Calculated properties

| Compound | Symmetry | Case | Method | Volume per atom [Å3/atom] |
|---|---|---|---|---|
| HfZrO4 | P-4m2, No. 115 | at a pressure of 6 GPa | DFT-PBEsol | 10.6 |